* Li5CuO4 (C2/m), -1.5% biaxial strain in the (100) plane, other dimensions held: sX-LDA theoretical band gap Eg 2.9 eV
* Hf-Au-Sn compound HfAuSn (F4̄3m): optB88-vdW volume per atom 23 Å^3/atom
* Ga₄Au₄Sc₂YLa (C2/m): DFT-PBEsol density of electronic states g(E) within roughly 0.4 eV on either side of the Fermi level 0.546 states/eV per atom
* NiAuIn4 (P4/mmm): OFR2 volume per atom 21 Å^3/atom
* BaCu2Te2 (P-3m1): hybrid DFT (HSE06) (remark: without LO-TO splitting) highest Γ-point phonon frequency 132 1/cm
* Mn-Co-Ga compound MnCo₃Ga₄ (P4/mmm), uniaxial strain ∥ [001]: +2%: PET-OMat-S (machine-learned potential) (remark: doubtful: it relaxed to a cell whose proportions differ from the given one's by over 8%) volume per atom 12 Å^3/atom
* BaLiSF (P4/nmm): CAM-B3LYP theoretical direct band gap 7.691 eV
* Ta-Rh-Cu compound TaRh₂Cu (Fm3̄m): DFT (LDA) volume per atom 14 Å^3/atom
* niobium titanium nitride NbTiN₂ (Pmc2₁), lattice fixed to that of NbMoN₂: DFT (r2SCAN) mean nearest-neighbour distance 2.192 Å, average distance from the Ti site to its 6 nearest neighbors 2.192 Å
* antiperovskite AlGd₃C, -3.6% biaxial strain in (001), no Poisson relaxation: hybrid DFT (HSE06) total magnetic moment per atom 4.2 Bohr magnetons per atom
* ordered Mg₀.₅Cd₀.₅Se (Pmmn): DFT (r2SCAN) density ρ 5.604 g/cc, mean nearest-neighbour distance 2.758 Å, a 3.953 Å, b-axis lattice constant 5.576 Å, unit-cell edge length c 7.923 Å, mean interatomic distance between selenium and its 6 nearest neighbouring atoms 2.795 Å
* La-Zn-Al compound LaZn₃Al (I4mm): DFT-PBEsol density of electronic states g(E) within roughly 0.2 eV on either side of the Fermi level 0.443 states/eV per atom, G_VRH 43.98 GPa, polycrystalline Young's modulus (Hill) 111.2 GPa, elastic stiffness c11 148.5 GPa, elastic stiffness c12 27.99 GPa, elastic stiffness c13 60.51 GPa